the cleavage of the Si–O bond by aqueous HF$_2$⁻ in the Si(OSiH$_3$)F$_2$-OSiH$_3$ cluster model of SiO$_2$ (with 6 extra explicit water molecules and 1 M etchant, via an associative route) was studied in LC-ωPBE-D3(BJ)/SMD//B3LYP-D4 (remark: this method missed its lab check), where its G(TS4) − G(separated reactants) for Si-O cleavage at 25 °C equals 20.4 kJ/mol and its G$_{rel}$ of the product complex (25 °C, reference: infinitely separated reactants) equals 3.4 kJ/mol.